[MACE-MPA-0 (machine-learned potential)] Pd2PtGe4 (space group R-3m): E_form = -0.33 eV/atom
[r2SCAN meta-GGA] Ag3ZnCu2Lu6 (space group I4mm): E_form = -0.32 eV/atom
[SevenNet-0 (machine-learned potential)] Fe3Mn13 (space group Amm2): E_form = -0.03 eV/atom
[DFT (PBEsol)] Pt2SnWS8 (space group C2/m): E_form = -0.37 eV/atom
[r2SCAN+D3(BJ)] Si2H2Cl4 (space group P2_1/c): E_form = -0.90 eV/atom
[HSE06 hybrid DFT] WRu6Si5 (space group Cmmm): E_form = -0.56 eV/atom
[DFT (PBEsol)] AuGaS2 (space group I-42d): E_form = -0.37 eV/atom
[r2SCAN meta-GGA] NiPtMoMn (space group Pmmm) (remark: doubtful): E_form = -0.19 eV/atom
[HSE06 hybrid DFT] Sc3As2Se (space group C2/m), C2/m-ordered (remark: doubtful: it includes the strain energy of another functional's geometry): E_form = -1.72 eV/atom
[LAK] MoZrCN (space group R3m) (remark: doubtful: it includes the strain energy of another functional's geometry): E_form = -0.76 eV/atom
[HSE06 hybrid DFT] ScYS (space group P4/nmm) (remark: doubtful: it includes the strain energy of another functional's geometry): E_form = -1.18 eV/atom
[DFT (PBEsol)] Bi2AcLi3 (space group P-3m1): E_form = -0.76 eV/atom